Computed values

Q: What does DFT-r2SCAN give for Y2CoPt4Ge3 (space group P-4m2)?
A: The Drude plasma energy ħΩ_p is 4.06 eV, the √⟨v_F²⟩ is 4.69 ×10⁵ m/s, the ρ0λ product is 14.7 ×10⁻¹⁶ Ω m², the ħω_p,min is 2.90 eV, the max. plasma freq. is 4.52 eV and the ρλ product along the best axis is 11.6 ×10⁻¹⁶ Ω m².

Task: estimate the DFT-r2SCAN result for CeRhSi2 (space group Cmcm).
Answer: volume 18.5 Å3/atom